PBEsol gives tetragonal Zn2Fe [I4_1/amd, No. 141] a density of states within about 0.4 eV of the Fermi energy of 0.609 states/eV per atom, a spin polarisation in the vicinity of the Fermi level of -46.68 %, a polycrystalline shear modulus in the Voigt-Reuss-Hill approximation of 49.79 GPa, a Young's modulus (Voigt–Reuss–Hill average) of 132.8 GPa, a C11 of 164.8 GPa and a C12 of 106.4 GPa.
r2SCAN gives substitutional Co on the Ni site (CoNi) in hexagonal CuNiSr2Sb2 [P-6m2, No. 187] (1 of 4 replaced) (remark: doubtful) a density of states within about 0.4 eV of the Fermi energy of 0.371 states/eV per atom.
PBEsol gives tetragonal NbVO4 [I4_1/a, No. 88] a largest atomic spin magnetic moment of 1.304 Bohr magnetons.
PET-MAD-S 1.6 (machine-learned potential) gives a (100) slab of tetragonal SnFr2I4 [I4/mmm, No. 139] (15.3 Å slab) an E_surf of 0.13 J/m².